Computed values

Cu substituting for Ga (site 1 of 2) in Fe2GaAl [Pm-3m] (1 in 8) was studied in r2SCAN, where its lattice constant a equals 5.864 Å, its mean distance from the doped site to its 8 nearest neighbours equals 2.472 Å and its change in volume per atom equals -0.293 %.